First-principles data

RPBE predicts that the calcium lanthanum tantalum oxide Ca$_2$LaTaO$_6$ (space group I4/m) (remark: doubtful) has a mean electron effective mass of 0.94 m_e.
LAK predicts that the strontium calcium titanium oxide SrCaTi$_2$O$_6$ (space group P4/mmm) has a mean electron effective mass of 0.63 m_e.
LDA predicts that a sheet of lead selenide PbSe (+0.5% uniaxial strain in its plane, at right angles to a shortest lattice vector) has a mean electron effective mass of 0.11 m_e.
rev-vdW-DF2 predicts that Hf2TiS6 (space group C2/m) (remark: doubtful) has a mean electron effective mass of 0.69 m_e.
GGA-PBEsol predicts that Cd3Be3SSe5 (space group P3m1) has a mean electron effective mass of 0.15 m_e.
GGA-PBEsol predicts that the indium gallium phosphide In$_2$GaP$_3$ (space group P3m1) (+1.5% biaxial strain in the (0001) plane, other dimensions held) has a mean electron effective mass of 0.06 m_e.
GGA-PBE predicts that the silver iodide AgI (space group Fm$\bar{3}$m) has a mean electron effective mass of 0.27 m_e. As measured, AgI (phase not stated) has an electron mass of 0.53 m_e (weighted average over directions).
GGA-PBEsol predicts that Bi$_5$Sb$_3$Te$_{12}$ (space group Pm) has a mean electron effective mass of 0.20 m_e.